A neutral vacant Ti site (Va_Ti) (site 1 of 2) in ordered Ba0.5Sr0.5TiO3 (R3m) (30 atoms per supercell) was studied in PBE+U, where its theoretical widest gap near the Fermi level equals 2.156 eV and its theoretical gap between filled and empty levels equals 0.000 eV. Experimentally, Ba0.5Sr0.5TiO3 (alloy, Pm-3m) has an optical gap of 3.2 eV (film, spin-coated at 8000 rpm on Si(100), annealed 850 C, reflectance Tauc plot).
Within vdW-DF2, CsKTl2O2 (P-1) is found to have a mean electron mass of 0.44 electron masses.
Within PBE, a (111) slab of cubic barium fluoride (Fm-3m) (thickness t = 14.5 Å) is found to have an ionization potential of 7.23 eV.
Within LDA, a (100) slab of lithium manganese phosphate (I-4) (thickness t = 7.2 Å) is found to have a net moment of 0.71 μB per atom.